Calculated properties

With r2SCAN, we obtain for tetragonal Cs$_{2}$K$_{2}$PdPtC$_{4}$ (P4$_{1}$2$_{1}$2, no. 92) a compression modulus of 37 GPa.